DFT results

According to optB88-vdW//r²SCAN+rVV10, the reaction RuCpEt(CO)2 → Ru(C5H5)Et(CO)* + CO (RuCpEt(CO)2 = dicarbonyl(cyclopentadienyl)(ethyl)ruthenium) on amorphous WO₃ with 4.1 × 10¹⁴ OH/cm² (model of W native oxide) (lateral cell area: 1.46 nm²) (remark: not checked against measurements; may be too low, as electrons probably enter the slab's coarsely sampled conduction band; one patch of a glass that a learned potential made) has an E(adsorbed products) − E(separated reactants) of 0.56 eV, an overall energy change of reaction from isolated reactants to isolated products of 0.76 eV and a desorption energy of the gaseous by-product of 0.20 eV. At the ωB97M-V//ωB97X-D3(BJ) level, the gas-phase dissociative electron attachment e⁻ + HfCp2(OMe)2 → HfCp(OMe)2 + Cp⁻ (remark: not checked against measurements) shows a thermodynamic threshold energy at 0 K of 1.95 eV.